First-principles data

r2SCAN+rVV10 run on Ni3C14Te6 (P-3, no. 147) finished: atomic volume = 15.8 Å³/atom
r2SCAN+rVV10 run on La2TaReN6 (lanthanum tantalum rhenium nitride) (R3, no. 146) finished: atomic volume = 12.9 Å³/atom